Calculated properties

| formula | symmetry | system | method | remark | result |
|---|---|---|---|---|---|
| loss of one H atom from adsorbed CNH to the surface, forming CN* and H*, on Al-terminated CuAl₂(001) (θ phase) | - | - | harmonic transition-state theory on r2SCAN+rVV10//rev-vdW-DF2 | the same calculation in rev-vdW-DF2 missed its lab check on barriers; the surface itself rearranges | log10 of the forward rate coefficient in s⁻¹ at 200 °C 4.2; log10 of the forward rate coefficient in s⁻¹ at 300 °C 5.9; log10 of the forward rate coefficient in s⁻¹ at 400 °C 7.1; common logarithm of the rate constant of the back reaction in s⁻¹ per site, at 300 °C and unit coverages 3.0 |
| zinc-blende BP | F-43m | Cu on B's site | r2SCAN with HSE06 band edges + a polaron self-interaction correction | less sure for a partly filled d or f shell; may be too deep; this method missed its lab check | (2-/-) CTL above the VBM 1.71 eV; (2-/-) CTL below the CBM 0.25 eV |
| alpha-quartz SiO₂ | - | nitrogen–gallium defect pair (NO–GaSi), charge +1, spin 1/2, about C1 symmetry, nucleus: N with 1 O at 1.33 Å, 1 Si at 1.82 Å and 1 Ga at 1.95 Å, part of the defect and with the most spin | DD-PBE0 on HSE06 geometries | - | isotropic hyperfine parameter A_iso of ¹⁴N 48.0 MHz; ¹⁴N anisotropic hyperfine constant b (A∥ = a + 2b) 37.2 MHz; ¹⁴N nuclear quadrupole coupling constant 4.80 MHz; integrated spin magnetization in the atom's Voronoi volume 0.705 electrons |
| CH₂CHCHCH(ads) → CHCHCHCH(ads) + H(ads) on TiN(100) with mixed N/Ti termination | - | - | RPBE//rev-vdW-DF2 | not checked against measurements | reaction energy at infinite separation of the adsorbed species 0.93 eV |